First-principles data

With r2SCAN, we obtain for Pb at the coincidence interface of Mo(001) with TiN(001) (one solute atom per 0.79 nm², matched at 8:9 surface cells, rotated by 45°, TiN strained by -0.7% and -0.7%) (remark: not checked against measurements; an idealized interface, with no sites tried inside the TiN) an E$_{seg}$ at the most favorable segregation site, relative to a substitutional site in bulk Mo (negative if bound) of -1.87 eV.
Calculations on the gas-phase conversion of Al(CH$_3$)$_2$Cl to Al(CH$_3$)$_2$Br via protonolysis by HBr with release of HCl with PW6B95-D3(BJ)//ωB97X-D3(BJ) (remark: the same calculation in ωB97M-V missed its lab check on activation energies; the saddle lies below the separated products) yield a ΔH‡(298 K) relative to separated reactants on the singlet surface of -17.6 kJ mol⁻¹.
With r2SCAN, we obtain for Ta replacing Al at the Σ9 (221) symmetric tilt boundary about [1-10] in CsCl-type NiAl (replacing the least crowded aluminum atom, one solute atom for every 0.74 nm²) (remark: not checked against measurements) an E$_{seg}$ relative to a substitutional site in bulk NiAl (negative if bound) of -0.28 eV.
With r2SCAN, we obtain for a Si dangling bond (backed by three Si, a centre of the Pb family) near the interface of SiO$_2$ on biaxially strained Si$_{0.75}$Ge$_{0.25}$(110) (in-plane lattice constant of Si) (0.7 Å into the Si0.75Ge0.25 from interface 2, total charge -1, reaction: Si-H → H in one of that atom's back bonds) (remark: one path at one site in one model; the end is hardly a minimum; a carrier stays in the bands, so the reacting atoms have another charge; only H's modes are counted, with one too many at the saddle; the same calculation in HSE06 missed its lab check) a zero-point energy contribution to the forward reaction barrier for hydrogen (¹H) of -0.020 eV, a forward-barrier shift from zero-point motion with deuterium of -0.014 eV, a ΔZPE of the reverse barrier with hydrogen of 0.002 eV, a ΔE$_{ZPE}$,rev (D) of 0.002 eV, a ZPE correction to the reaction energy (H) of -0.023 eV and a ZPE correction to the reaction energy (D) of -0.016 eV.
With binary-encounter-Bethe (BEB) theory on G0W0 levels//ωB97X-D3(BJ), we obtain for gaseous HfEtCl (name: chloro(ethyl)hafnium) (remark: not checked against measurements; the spin-orbit correction may lower a closed shell slightly too much) a peak electron-impact total ionization cross section (TICS) of 15.6 Å² and an electron energy at the ionization cross section maximum of 62 eV.
Calculations on O interstitial in amorphous Ga-Zn-O (Ga:Zn = 1:1) (site stable as a peroxide at charge 0, O coordinated by Ga (1.92 Å) and Ga (1.93 Å), its partner O by Zn (2.04 Å) and Zn (2.13 Å), with E$_F$ at the CBM and the chemical potential taken from ½O$_2$) with HSE06 (remark: a learned potential made the glass; not checked against measurements, and a related check on crystals missed; one site in one model; may include the glass's own relaxation; includes a lasting rearrangement of the glass) yield an E$_f$ (q = -2) of -1.86 eV.
With r2SCAN, we obtain for an O vacancy in amorphous In-Al-Zn oxide (In:Al:Zn = 3:1:2) (remark: a learned potential made the glass; not checked against measurements) a site-to-site spread (SD) of the lowest single-jump vacancy barrier, q = +2 of 0.21 eV.
Calculations on a W atom (in C5O5W; bonded to 5 C, and to 2 Pd of the surface) of reacted W(CO)6 (split into C5O5W (on Pd) and CO (on Pd)) on pristine palladium (111) substrate (0.95 nm⁻² coverage) with RPBE ΔSCF on r2SCAN+rVV10 geometries (remark: its lab check passed, but had no case like this; its calibration, in a metal, may not carry over; other products may be lower; less sure for a transition metal in a compound) yield a W 4f7/2 core-level binding energy (CLBE, Fermi-level reference, aligned to one measured peak) of 31.06 eV.
Calculations on an O atom (bonded to 3 Ga; 2.83 Å from the defect) at interstitial H (charge -1; as H on metal; nearest metals Ga at 1.6 Å, Ga at 2.1 Å, In at 3.1 Å, Ga at 3.3 Å and Ga at 3.4 Å) in amorphous mixed oxide of indium, gallium and zinc in the atomic proportions 1:4:1 with r2SCAN (remark: such values missed their lab check; a learned potential made the glass; usually not the lowest form at this charge; includes a lasting rearrangement of the glass) yield an oxygen-17 quadrupolar coupling C_Q of 4.84 MHz and a quadrupole asymmetry parameter η of 0.30.
Calculations on Sc-doped polar orthorhombic ZrO$_2$ (Pca2₁) with Sc on 12.5% of cation sites and charge-compensating vacancies on 3.12% of O sites (lattice-matched to the polar phase's (001) plane under 0% biaxial strain, own minimum-energy orientation, cation disorder from a single Zr$_{28}$Sc$_4$O$_{62}$ SQS) with HSE06 on r2SCAN+rVV10 geometries (remark: not checked against measurements) yield a calculated energy gap (counting any defect levels) of 5.18 eV.
Calculations on a C atom (bonded to 2 H, O and C; one of 4 alike) of intact adsorbed Si(OEt)4 on clean NiSi(010) slab (Miller indices referred to the Pnma cell with b shortest) (0.44 nm⁻² coverage) with r2SCAN on r2SCAN+rVV10 geometries (remark: the thin slab distorts; the surface is metastable, as it has a lower form) yield a Bader effective charge of carbon in the ground state of 0.46 e, a q$_{Bader}$(C) with the core hole (hole charge included) of -0.63 e, an adsorbate Bader electron gain in the core-hole state (overstates charge transfer) of 0.37 and a range of initial-state C 1s core-level shifts among like atoms (max − min) of 0.46 eV.
With harmonic transition-state theory on optB88-vdW//rev-vdW-DF2, we obtain for the reaction Ti(CH3CH(CH2)O)(CH3CH(CH3)O)* → Ti(CH3CH(CH3)O)* + CH3CH(CH2)O* on Si/Ti-terminated Ti5Si3(0001) (remark: the same calculation in rev-vdW-DF2 missed its lab check on barriers; the program warned about an electronic state) a log₁₀ of the forward rate constant k$_f$ (s⁻¹) at 200 °C of -3.7, a log₁₀ of the forward rate constant k$_f$ (s⁻¹) at 300 °C of -0.7, a log₁₀ of the forward rate constant k$_f$ (s⁻¹) at 400 °C of 1.4 and a common logarithm of the rate constant of the back reaction in s⁻¹ per site, at 300 °C and unit coverages of 3.5.
With DD-r2SCAN, we obtain for the complex formed by Sc incorporated on the Hf sublattice and Sr incorporated on the Hf sublattice (Sc$_\text{Hf}$–Sr$_\text{Hf}$) in HfZrO$_4$ [Pc] (alloy with ordered site occupancies, energetically preferred defect structure taken separately for each charge) (remark: the pair may not be bound; not checked against measurements) a lowest principal value of the defect elastic dipole, q = -3, Fermi energy at the valence-band maximum (expansion positive) of 14.9 eV, an elastic dipole tensor, middle principal component, q = -3, E$_F$ at VBM, positive if the defect expands the lattice of 25.4 eV and a largest principal value of the elastic dipole tensor in charge state -3 with the Fermi level at the VBM (positive for lattice expansion) of 31.8 eV.
With HSE06, we obtain for Nb on Hf's site next to interstitial F in monoclinic HfO2 [P21/c] (charge -2, spin 1, about C1 symmetry, nucleus: Hf with 7 O at 2.03 to 2.35 Å and 1 F at 2.27 Å, 3.38 Å from the atom with the most spin) a spin-up minus spin-down electron count in the atom's Voronoi cell of 0.005 electrons and a d contribution to the site's PAW-sphere spin magnetisation of 0.005 electrons.
With transition-state theory on HSE06-D3(BJ)//r2SCAN+rVV10, we obtain for the reaction SiH4(g) + Cl* → SiH3* + HCl(g) (exchange with a surface group; the two bonds swap partners) at a surface Si atom on chlorine-passivated silicon (111) surface (simulation cell of area 1.15 nm²) (remark: not checked against measurements; a lower path may exist) a log10 of the barrier-crossing rate in s⁻¹ per vacant site from the gas phase at 400 °C and 1 Torr of -25.8, a log10 of the barrier-crossing rate in s⁻¹ per vacant site from the gas phase at 600 °C and 1 Torr of -19.1, a log10 of the barrier-crossing rate in s⁻¹ per vacant site from the gas phase at 800 °C and 1 Torr of -14.9 and a log10 of the barrier-crossing rate in s⁻¹ per vacant site from the gas phase at 1000 °C and 1 Torr of -11.9.
With DD-PBE0 on HSE06 geometries, we obtain for Cd on Ga's site next to interstitial F in wurtzite GaN [P63mc] (charge -1, spin 1/2, about C1 symmetry, nucleus: Ga with 4 N at 1.88 to 1.95 Å, 1.88 Å from the atom with the most spin) a ⁶⁹Ga quadrupolar coupling constant C$_Q$ of 16.9 MHz and a spin-up minus spin-down electron count in the atom's Voronoi cell of 0.001 electrons.